DFT results

Within r2SCAN+rVV10//rev-vdW-DF2, the elementary step AlH(CH₃)F* → Al(CH₃)F* + H* at the Al/Rh-terminated (110) surface of RhAl (remark: the same calculation in rev-vdW-DF2 missed its lab check; the top lies below the separated reactants or products) is found to have an activation energy (E_a) relative to the adsorbed reactant state of 0.05 eV and a saddle-point energy with respect to the gaseous reactant of -3.05 eV. Within rev-vdW-DF2//r2SCAN+rVV10, benzaldehyde adsorbed on W (110), bare (in-plane cell area 1.13 nm²) (remark: this method missed its lab check on desorption) is found to have a molecular adsorption energy, E(surface + molecule) − E(surface) − E(molecule) of -4.23 eV. Within CCSD(T) with measured sublimation enthalpies, the reaction Ru(C6H6)(chd)(g) → Ru(s) + 5/3 C6H6(g) + C2H4(g) (chd: 1,3-cyclohexadiene) is found to have a ΔH(298 K) of reaction of -0.59 eV. Within r2SCAN+rVV10, the reaction CH3* + H* → CH4(g) (recombinative desorption) at the two atoms of one dimer (Si-CH3 and Si-H) on otherwise Cl-covered Si(001)-2×1 (2.36 nm² cell) (remark: not checked against measurements; the reference surface relaxed to a lower form) is found to have a reaction energy to the separated products of 2.15 eV, a reaction energy (to the adsorbed products, before desorption) of 1.95 eV and a desorption energy E_des of the gaseous product of 0.20 eV.